clean (0001) surface of ruthenium, full inhibitor layer of butyltrihydroxysilane (bound by Si(nBu)(OH)3 → SiC4H11O3* + ½ H2), surface cell area 1.57 nm², 5.1 molecules nm⁻² / r2SCAN+rVV10 / maximum gap diameter in the layer after loss of its most weakly bound molecule 1.7 Å
Σ3 (110)/(114)[1-10] asymmetric tilt grain boundary in CsCl-type RhAl / r2SCAN meta-GGA / minimum Al–Al separation 2.75 Å / smallest distance between an aluminum atom and any rhodium atom 2.43 Å / minimum Rh–Rh separation 2.86 Å
adsorbed Pt monomer on clean θ-TaN(0001) (Ta-terminated) / rev-vdW-DF2 / nearest-neighbour distance to Ta at the saddle point for the most facile hop 2.51 Å / saddle-point height over the outermost atom of the clean surface, lowest-energy hopping path 1.97 Å / Bader charge in the transition state (TS) of the easiest hop -0.95 e / magnitude of the adatom's Hirshfeld magnetic moment (spin only) at the easiest hop's transition state 0.00 μB
the reaction RhF5* → RhF4* + F* on Si-terminated MnP-type RhSi(011) (axes b < a < c) / harmonic transition-state theory on rev-vdW-DF2 (remark: this method missed its lab check on barriers; the saddle is mainly another motion than the bond's breaking; further bonds break past the saddle) / base-10 logarithm of the forward reaction rate constant in s⁻¹ at 200 °C 11.7 / base-10 logarithm of the forward reaction rate constant in s⁻¹ at 300 °C 11.8 / base-10 logarithm of the forward reaction rate constant in s⁻¹ at 400 °C 11.9 / log10 kb (s⁻¹ per site, unit coverages) at 300 °C -8.1
gaseous CH2Cl, name: chloromethyl radical / B2GP-PLYP-D3(BJ)//ωB97X-D3(BJ) (remark: not checked against measurements) / IP_vert 8.82 eV / vertical electron affinity -0.07 eV / E(neutral) − E(anion) at the anion's equilibrium geometry 1.49 eV
α-cristobalite SiO2(101) with 4.9 single silanols per nm², surface O atom (bonded to Si, and to Mo of the adsorbate; 0.1 Å above the adsorbate-free surface's top heavy atom) beside the adsorbed product of the step O-MoOCl3* + NH3 → O-MoOCl2(NH2)* + HCl (earlier: MoOCl4 binds at O-H and loses Cl as HCl), coverage 0.61 per nm² / HSE06 ΔSCF on r2SCAN+rVV10 geometries (remark: its lab check passed, but had no case like this; the product may have lower forms) / O 1s BE (vs. E_vac of the adsorbate-free surface, one-point calibration to experiment) 537.30 eV / ΔBE(O 1s) vs. the substrate peak -0.65 eV
nickel monosilicide (space group Pnma), cleavage along the (001) plane, MnP-type cell with c > a > b, cleaved at a 0.93 Å layer spacing, leaving Si atoms topmost on each face / r2SCAN meta-GGA / unrelaxed separation energy at an opening displacement of 1.4 Å 3.271 J m-2 / unrelaxed separation energy at an opening displacement of 1.9 Å 3.874 J m-2 / unrelaxed separation energy at an opening displacement of 2.6 Å 4.186 J m-2 / unrelaxed separation energy at an opening displacement of 3.6 Å 4.332 J m-2 / unrelaxed W_sep at large separation 4.390 J m-2
W segregated at the Σ9 (221)[1-10] symmetric tilt grain boundary in bcc Mo, area per solute atom of 0.89 nm² / r2SCAN meta-GGA (remark: only its sign was checked against measurements) / Δ(2γ_int) per solute atom in the Rice-Wang model, solute at its most stable site on either fracture surface (negative = embrittling) 0.01 eV / areal change in separation energy caused by the solute, for the most favorable site on either fracture surface 0.00 J m-2
alpha-germanium telluride (space group R3m), Ru on the Ge site (Ru_Ge), chemical potentials referenced to the elemental phases / r2SCAN+rVV10 with HSE06 band edges (remark: not checked against measurements) / formation energy ΔEf with the Fermi level at the center of the bandgap 0.87 eV / most stable charge state with the Fermi level at midgap 0.00 e
dissociative ionization of gas-phase IrCl2(OH) by electron impact to give IrCl(OH)⁺ + Cl + 2e⁻ / B2GP-PLYP-D3(BJ)//ωB97X-D3(BJ) (remark: not checked against measurements; includes a large, rough spin-orbit shift; a ground state's spin is unsure) / Eth (thermochemical, 0 K) 12.16 eV
wurtzite AlN (space group P63mc), O on N's site next to Zn on Al's site, in its lowest form at each charge / DD-r2SCAN (remark: not checked against measurements) / minimum principal component of the elastic dipole tensor for q = 0 (positive = expansive) 3.1 eV / second-largest principal component of the elastic dipole tensor for charge state 0 (positive if the defect expands the lattice) 3.3 eV / P1 in the 0 charge state (elastic dipole principal values ordered P1 ≥ P2 ≥ P3, positive for dilatation of the crystal) 4.2 eV
(0001) surface of wurtzite CoO bearing 5.7 bridging OH groups per square nanometre, representing cobalt native oxide, reaction MoCl5 → MoCl4* + Cl* at a full inhibitor layer of acetic acid (bound by AcOH + OH* → C2H3O2* + H2O; 5.7 per nm²), 1.40 nm² surface unit cell, gas-phase pressure of 10 Pa / transition-state theory on r2SCAN+rVV10 (remark: not checked against measurements; a higher saddle may lie on the way; from a constrained structure, not a true saddle; its electronic state is in doubt; the adsorbed precursor is ionized, so this holds only at about one per cell; the constraint may raise the top; with estimated vibrations) / log10(A / s⁻¹) for the reaction from the adsorbed state at 400 °C 12.1 / log10[k(400 °C)/s⁻¹] for the adsorbed precursor state reacting -5.9